DFT results

Crystal	Functional	Remark	VBO (film relative to the substrate) [eV]	CBO (film relative to the substrate) [eV]
Fm-3m HfO2(110) on F-43m CdS(110)	r²SCAN+rVV10 with HSE06 band edges	-	-1.14	2.18
orthorhombic PbZrO3(001) deposited on orthorhombic BaTiO3(010)	r²SCAN+rVV10 with HSE06 band edges	-	1.91	1.93
Pna21 ZnCl2(110) on Cm B4C(010)	r²SCAN+rVV10 with HSE06 band edges	-	-2.98	-1.20
tetragonal ZnGeAs2(110) deposited on cubic GaP(110)	r²SCAN+rVV10	not checked against measurements	0.53	-0.65
tetragonal CuGaSe2(110) deposited on cubic CuBr(110)	r²SCAN+rVV10	this method missed its lab check	-0.14	-0.43
trigonal CaI2(0001) deposited on rhombohedral InSe(0001)	r²SCAN+rVV10 with HSE06 band edges	-	-1.35	1.80
tetragonal MgGeP2(110) deposited on tetragonal AgAlS2(110)	HSE06 hybrid DFT	not checked against measurements	0.87	-0.23
cubic GaP(100) deposited on tetragonal Ga2AsP(001) [zincblende (100)], coincidence cell 4	HSE06 hybrid DFT	not checked against measurements	-0.32	0.13